[r2SCAN] monoclinic Ca₃PdCu (P2₁/m, No. 11) (remark: metallic, and in good metals electrons carry most of the heat): bulk/shear modulus ratio = 2.58, longitudinal wave velocity = 3.91 km s⁻¹, transverse elastic wave velocity v_t = 1.98 km s⁻¹, mean sound velocity v_m = 2.22 km s⁻¹, T_D = 223 K, minimal lattice thermal conductivity (k_min) = 0.50 W/m·K
[r2SCAN] tetragonal MgCuGa₅ (P4/mmm, No. 123) (remark: metallic, and in good metals electrons carry most of the heat): bulk/shear modulus ratio = 7.54, longitudinal wave velocity = 3.66 km s⁻¹, transverse elastic wave velocity v_t = 1.23 km s⁻¹, mean sound velocity v_m = 1.40 km s⁻¹, T_D = 162 K, minimal lattice thermal conductivity (k_min) = 0.51 W/m·K
[r2SCAN] monoclinic Pd₅Si (C2/m, No. 12) (remark: metallic, and in good metals electrons carry most of the heat): bulk/shear modulus ratio = 3.83, longitudinal wave velocity = 4.70 km s⁻¹, transverse elastic wave velocity v_t = 2.07 km s⁻¹, mean sound velocity v_m = 2.33 km s⁻¹, T_D = 285 K, minimal lattice thermal conductivity (k_min) = 0.82 W/m·K
[r2SCAN+rVV10] CsBaVS4 (Pnma): bulk/shear modulus ratio = 2.18, longitudinal wave velocity = 3.41 km s⁻¹, transverse elastic wave velocity v_t = 1.82 km s⁻¹, mean sound velocity v_m = 2.04 km s⁻¹, T_D = 198 K, minimal lattice thermal conductivity (k_min) = 0.42 W/m·K